DFT results

Within r2SCAN+rVV10//rev-vdW-DF2, *CHNC(CH₃)NC + *O → *CNC(CH₃)NC + *OH on Ru(10-15) (remark: not checked against measurements) is found to have a reaction energy for separately adsorbed reactants and products of -0.07 eV.
SiF* dissociation to F* and Si* on the Mo(321) surface was studied in optB88-vdW//rev-vdW-DF2 (remark: not checked against measurements), where its reaction energy for separately adsorbed reactants and products equals -0.73 eV.